thermal ALD of Mo on Mo(110) from MoH2(EtCp)2, then O2, then CH3OH, doses: 10 Pa for 2 s then 100 Pa for 10 s then 100 Pa for 10 s, with 5 s purges by a mean-field microkinetic model on r2SCAN+rVV10//rev-vdW-DF2 (worse than guessing on published processes) (remark: this model missed its lab check; the precursor already loosens a ligand as it lands; the model has no sink for the precursor's carbon, so any that stays limits growth; saturation is unsure, as dense layers rebuild the surface) → ALD window start temperature (temperature scan 50 to 400 °C) 175 °C
gas-phase dissociative electron attachment e⁻ + SiMe3 → SiMe2⁻ + CH3 by r2SCAN-D4//ωB97X-D3(BJ) (remark: not checked against measurements) → thermodynamic energy threshold E_thr at 0 K 2.14 eV
Al atom dissolved interstitially in amorphous Ru50Ti50, largest-void insertion with ionic relaxation, mean of the per-site values by RPBE on r2SCAN geometries (remark: not checked against measurements; a learned potential made the glass; the glass settled further at some sites) → formation energy with μ_Al = E(bulk Al) -1.06 eV
gaseous SnH2I⁺, cation of: dihydridoiodotin by ωB97M-V//ωB97X-D3(BJ) → spin degeneracy of the electronic ground state 1
elementary step Co(NO)* + * → Co* + NO* on CoSi(100) (Co/Si termination) by rev-vdW-DF2 (remark: this method puts whole depositions too far uphill) → ΔE_rxn (species adsorbed separately) 0.57 eV
MoB in I41/amd, r2SCAN structure by GGA-PBEsol → (ρ₀λ)_a, constant mean free path 9.24 ×10⁻¹⁶ Ω m², (ρ₀λ)_c, constant mean free path 13.7 ×10⁻¹⁶ Ω m², ratio λ/⟨σ⟩ of mean free path to direction-averaged conductivity (constant λ) 10.4 ×10⁻¹⁶ Ω m²
amorphous In-Ga-Zn oxide (In:Ga:Zn = 2:1:1), Zn atom (bonded to 3 O; 2.82 Å from the defect) at interstitial H (charge -1; as a hydroxyl; nearest metals In at 2.6 Å, In at 2.7 Å, Zn at 2.8 Å, Ga at 2.8 Å and Zn at 3.2 Å) by r²SCAN (remark: such values missed their lab check; a learned potential made the glass; it may ionize in a larger cell; metals trap two of the electrons, and in HSE06 such forms are almost never as stable as charge +1) → C_Q(⁶⁷Zn) 47.9 MHz, asymmetry ηQ of the quadrupole coupling tensor 0.40
single gas-phase pair of neutral V and Cu atoms, pair energy minus the sum of the isolated-atom energies, lowest state found by scalar-relativistic CCSD(T) (remark: not checked against measurements) → V(r = 0.25 Å) 7318.8 eV, V(r = 0.3 Å) 4713.6 eV, V(r = 0.35 Å) 3207.5 eV, V(r = 0.4 Å) 2283.4 eV, V(r = 0.45 Å) 1617.2 eV, V(r = 0.5 Å) 1131.6 eV
clean (100)-oriented TiN surface, reaction C4H9S* + H2O → BuSH + OH* at a full inhibitor layer of butanethiol (bound by BuSH → C4H9S* + ½ H2; 5.6 per nm²), 1.78 nm² supercell, gas pressure 10 Pa by transition-state theory on r2SCAN+rVV10 (remark: this method missed its lab check on layers' densities and losses) → decadic logarithm of the reverse reaction rate constant, k in s⁻¹, at 250 °C 11.6, EA (Arrhenius) for volatile product desorption at 250 °C 0.81 eV, log10 of the prefactor of desorption of the gaseous product in s⁻¹ at 250 °C 18.7, 250 °C desorption rate constant of the gaseous product, as log10(k/s⁻¹) 10.9, lg of the reactive collision probability at the surface at 250 °C 0.0
gas-phase reaction Nb(OiPr)5 → Nb(OiPr)4 + OiPr by a collision-limit estimate on ωB97M-V//PBE0-D3(BJ) (remark: not checked against measurements) → common logarithm of an upper bound on the high-pressure-limit rate constant in s⁻¹ at 200 °C -21.1, common logarithm of an upper bound on the high-pressure-limit rate constant in s⁻¹ at 300 °C -13.7, common logarithm of an upper bound on the high-pressure-limit rate constant in s⁻¹ at 400 °C -8.6
WC-type NbN by r²SCAN → length of lattice vector a 2.953 angstrom, length of lattice vector c 2.876 angstrom [lab value: a = 2.95 Å (WC type, Nb-rich limit of homogeneity range)]
Al(CH2CHCH2)(C2H5)2* dissociation into Al(C2H5)2* and CH2CHCH2* on the Al/Ni-terminated NiAl(110) surface by r2SCAN+rVV10//rev-vdW-DF2 (remark: the same calculation in rev-vdW-DF2 missed its lab check) → reaction barrier measured from the adsorbed reactant 0.17 eV, TS energy vs. gas-phase reactant -1.55 eV